Computed values

orthorhombic Nd-Cu-Ga compound NdCuGa (space group Pnma) by GGA-PBE -> bulk modulus 66 GPa
orthorhombic cadmium manganese telluride CdMn2Te4 (space group Imma) by r²SCAN -> largest atomic moment 4.21 μB, magnetisation 0.45 T, size of the spin polarisation at Fermi level 100 %, lead of parallel spins over the best other order 64 meV per magnetic atom